First-principles data

With DFT-PBEsol, we obtain for La<sub>2</sub>PdTe in R-3m a Θ<sub>D</sub> (elastic) of 189.4 K.

Calculations on Na2BaSrSb2 in P-4m2 with HISS yield a Θ<sub>D</sub> (elastic) of 177.6 K.

Calculations on BaCaZnBiAs in Cmc2<sub>1</sub> with MACE-MPA-0+D3(BJ) (machine-learned potential) yield a Θ<sub>D</sub> (elastic) of 202.1 K.

Calculations on La3C in R-3m with DFT-PBEsol yield a Θ<sub>D</sub> (elastic) of 150.2 K.

Calculations on Zr<sub>3</sub>TaSi<sub>4</sub> in Pm with DFT-PBEsol yield a Θ<sub>D</sub> (elastic) of 491.7 K.

With DFT-PBEsol, we obtain for KHBr<sub>2</sub> in I4/mcm a Θ<sub>D</sub> (elastic) of 170.7 K.

Calculations on InGa<sub>3</sub>Ge<sub>4</sub>O<sub>14</sub> in R-3m with MACE-MPA-0 (machine-learned potential) yield a Θ<sub>D</sub> (elastic) of 438.1 K.

Calculations on NaRhSe<sub>2</sub> in R-3m with HISS yield a Θ<sub>D</sub> (elastic) of 293.0 K.

With DFT-PBEsol, we obtain for Li<sub>4</sub>BaBi<sub>2</sub> in R-3m a Θ<sub>D</sub> (elastic) of 221.8 K.

With DFT-r2SCAN, we obtain for In<sub>2</sub>AlGaTe<sub>4</sub> in P1 a Θ<sub>D</sub> (elastic) of 160.6 K.

With DFT-HSE06, we obtain for Li3YAs2 in P-3m1 a Θ<sub>D</sub> (elastic) of 438.1 K.

Calculations on Y<sub>2</sub>GeS in R-3m with DFT-HSE06 yield a Θ<sub>D</sub> (elastic) of 353.2 K.